Simulation summary

| Compound | Space group | Case | Theory | Result |
|---|---|---|---|---|
| inverse spinel dizinc stannate | P4122, No. 91 | Se incorporated on the O sublattice, on the 8d site with 3 Zn + 1 Sn neighbours at a mean 2.04 Å | r²SCAN | nearest-neighbour distance dNN of Se (neighbour: O), charge +4 1.81 Å; selenium displacement from the lattice site in the +4 charge state 1.66 Å; nearest-neighbour distance dNN of Se (neighbour: O), charge +2 1.90 Å; selenium displacement from the lattice site in the +2 charge state 0.62 Å; nearest-neighbour distance dNN of Se (neighbour: Zn), charge +1 2.39 Å; selenium displacement from the lattice site in the +1 charge state 0.40 Å |
| tetragonal lead(II) titanate | P4mm, No. 99 | Se incorporated on the O sublattice, on the 1b site with 1 Ti neighbours at a mean 1.76 Å | DD-RSH-CAM | nearest-neighbour distance dNN of Se (neighbour: O), charge +6 1.69 Å; selenium displacement from the lattice site in the +6 charge state 1.93 Å; nearest-neighbour distance dNN of Se (neighbour: Ti), charge +1 2.47 Å; selenium displacement from the lattice site in the +1 charge state 0.03 Å; nearest-neighbour distance dNN of Se (neighbour: Ti), charge 0 2.38 Å; selenium displacement from the lattice site in the 0 charge state 0.02 Å |